Q: What does PET-OMat-S (machine-learned potential) give for hexagonal ScPd2Al3 [#191]?
A: The formation enthalpy is -0.76 eV per atom.

Q: What does OFR2 give for tetragonal TaAu5 [#123]?
A: The formation enthalpy is -0.06 eV per atom.

Task: estimate the GGA-PBEsol result for tetragonal Hf4CN [#119].
Answer: formation enthalpy -1.04 eV per atom

Task: estimate the SCAN+rVV10 result for orthorhombic Nb3GaN [#63] (remark: doubtful: it includes the strain energy of another functional's geometry).
Answer: formation enthalpy -0.87 eV per atom

Task: estimate the r²SCAN result for trigonal LaLuGeN2O2 [#156].
Answer: formation enthalpy -1.94 eV per atom

Task: estimate the GGA-PBEsol result for orthorhombic MnNi5 [#65].
Answer: formation enthalpy -0.05 eV per atom

Q: What does RPA@r2SCAN give for NaLa2TlTe4 [P2/m]?
A: The formation enthalpy is -1.40 eV per atom.

Task: estimate the GGA-PBEsol result for orthorhombic TaVNi8 [#47].
Answer: formation enthalpy -0.12 eV per atom

Task: estimate the HSE06 result for trigonal Hg2ZnSeTe2 [#156] (remark: doubtful: it includes the strain energy of another functional's geometry).
Answer: formation enthalpy -0.38 eV per atom

Task: estimate the AM05 result for rhombohedral Ga3Al2P4As [#160] (remark: doubtful: it includes the strain energy of another functional's geometry).
Answer: formation enthalpy -0.44 eV per atom

Q: What does r²SCAN give for tetragonal HfZr2Zn3 [#139]?
A: The formation enthalpy is -0.30 eV per atom.

Task: estimate the r²SCAN result for Rb3TaSe4 [I-43m].
Answer: formation enthalpy -1.32 eV per atom